Computed values

TASK predicts that interstitial carbon near the interface between amorphous SiO$_2$ and the underlying amorphous InGaZnO$_4$ (in a-InGaZnO$_4$, 1.4 Å from interface 2, nearest neighbours 1 Ga + 2 O (q = +2) and 2 O + 1 Zn (q = 0)) (remark: one site in one model; a metastable level in HSE06; the glass itself may hold the carrier; includes a wider rearrangement of the stack; the defect moves or rebonds away from this site; not converged with the cell's size; the same calculation in HSE06 missed its lab check) has a (+1/0) charge transition level above the VBM of amorphous InGaZnO$_4$ of 0.58 eV.

HSE gives a single oxygen vacancy co-decorated with H and F near the amorphous HfO$_2$/amorphous InGaZnO$_4$ heterointerface (5.7 Å into the a-HfO$_2$ from interface 1) (remark: one site in one model; one charge is only metastable; this method missed its lab check) a (+2/0) charge transition level above the VBM of amorphous InGaZnO$_4$ of 3.72 eV.

TASK gives defect complex of C_O and H near the interface of amorphous Al$_2$O$_3$ on amorphous InGaZnO$_4$ (3.5 Å into the a-InGaZnO$_4$ from interface 2) (remark: one site in one model; the glass itself may hold the carrier; the passivant doesn't stay bonded at the defect; includes a wider rearrangement of the stack; an unsure charge correction; the same calculation in HSE06 missed its lab check) a (+5/+1) charge transition level above the VBM of amorphous InGaZnO$_4$ of 1.83 eV.